Calculated properties

MACE-MPA-0 (machine-learned potential) run on Fe2CoPtNi4 in Pmm2, +1.5% uniaxial strain along [010] finished: energy relative to the unstrained cell = 1.631 meV/atom, uniaxial stress, positive in tension = 2.952 GPa
PBE+D3(BJ) run on hexagonal W₂MoTaS₈ in #187 finished: volume = 17.7 Å³ per atom
DFT (LDA) run on orthorhombic ordered CdS₀.₈Se₀.₂ in #71, using the Sn₅S₄Se cell parameters (remark: doubtful) finished: density of states within about 0.2 eV of the Fermi level = 0.143 states/eV per atom
SevenNet-0 (machine-learned potential) run on rhombohedral VSn₃S₇Te in #160 finished: shear modulus (Hill average) = 14.06 GPa, Young's modulus (Hill average) = 36.72 GPa, elastic constant C11 = 49.49 GPa, elastic constant C12 = 20.65 GPa, elastic constant C13 = 21.10 GPa, elastic constant C33 = 60.75 GPa
DFT (LDA) run on anatase HfO2 in I41/amd (remark: doubtful: it includes the strain energy of another functional's geometry) finished: energy relative to the Pca21 structure = 70.88 meV/atom
DFT (r2SCAN) run on monoclinic LuInGa₂O₆ in #8 (remark: doubtful: it includes the strain energy of another functional's geometry) finished: formation energy = -2.33 eV per atom
GFN1-xTB (tight binding) run on tetragonal SnPbSi₆ in #111 finished: volume = 25.2 Å³ per atom
DFT (PBEsol) run on Al2PSb in P-4m2 finished: elastic constant C33 = 99.26 GPa, elastic constant C44 = 44.84 GPa, Poisson's ratio (Hill average) = 0.275, Vickers hardness (empirical estimate) = 5.386 GPa, longitudinal speed of sound in a polycrystal = 5.736 km/s, transverse speed of sound in a polycrystal = 3.196 km/s
DFT (PBE) run on orthorhombic Mn₇Co in #47 finished: volume = 11.3 Å³ per atom
DFT (LDA) run on orthorhombic Ti₆BC₃ in #38, using the Mo₆BC₃ cell parameters finished: density of states within about 0.2 eV of the Fermi level = 0.696 states/eV per atom
DFT (PBEsol) run on rhombohedral Ca₃BiPO₈ in #160 finished: calculated smallest direct gap = 1.416 eV
MACE-MPA-0+D3(BJ) (machine-learned potential) run on hexagonal ordered In₀.₅Ga₀.₅S in #187 finished: shear modulus (Hill average) = 16.00 GPa, Young's modulus (Hill average) = 39.36 GPa, elastic constant C11 = 83.51 GPa, elastic constant C12 = 29.09 GPa, elastic constant C13 = -3.04 GPa, elastic constant C33 = 36.95 GPa
DFT (PBEsol) run on YBi2O4Cl in P4/mmm, +0.75% biaxial strain in the (110) plane finished: lowest optical phonon at the zone centre (negative if imaginary) = 55.32 cm⁻¹, mean electronic relative permittivity = 5.710, long-wavelength refractive index (mean over directions) = 2.390
DFT (PBE) run on orthorhombic ordered W₀.₇₅Mo₀.₂₅Te₂ in #25, +3% (010) biaxial strain, out-of-plane dimension fixed finished: hole mass (harmonic mean over directions) = 1.099 m_e
DFT (LDA) run on rhombohedral Zn₃Ga₂O₆ in #160, shear strain of +4.5% between the [11-20] and [1-100] directions finished: calculated band gap = 0.71 eV
DFT (PBEsol) run on Ge5SiN8 in Pm, +1% uniaxial strain along [010], other dimensions held finished: energy relative to the unstrained cell = 1.531 meV/atom, uniaxial stress, positive in tension = 4.145 GPa
DFT (r2SCAN) run on MoP in P63/mmc (remark: doubtful) finished: density of states at the Fermi level = 0.437 states/eV per atom
HSEsol run on w-aluminum nitride, (10-10) biaxial strain, ε = +0.8% finished: calculated band gap = 5.73 eV; vs expt.: unstrained AlN (2H, P63mc): band gap 6.2 eV (direct)
DFT (PBE) run on tetragonal LuVHg in #107 (remark: not the ground state) finished: density of states within about 0.2 eV of the Fermi level = 0.944 states/eV per atom, mean Fermi velocity = 2.094 10⁵ m/s, spin polarisation near the Fermi level = 27.37 %, largest spin moment on one atom = 2.473 μB
DFT (r2SCAN) run on tetragonal Na₃V₆N₁₁ in #100, uniaxially strained by -3% along [100] finished: lattice constant c = 5.133 Å, density = 3.196 g/cm³, mean distance to the nearest neighbour = 1.894 Å, shortest distance from N to its first shell of neighbours = 1.753 Å, longest distance from N to its first shell of neighbours = 1.864 Å, mean transverse strain = 0.953 %
DFT (PBEsol) run on trigonal Y₂InN₃ in #164 finished: static dielectric constant = 43.0
PET-MAD-S 1.6 (machine-learned potential) run on tetragonal In₃PSb₂ in #119 finished: bulk modulus = 49 GPa
PBE+U run on orthorhombic BaMn₃O₇ in #59 finished: magnetic moment = 0.00 μB per atom
SevenNet-l3i5 (machine-learned potential) run on rhombohedral ordered Cd₀.₅Zn₀.₅S in #160 finished: volume = 23.1 Å³ per atom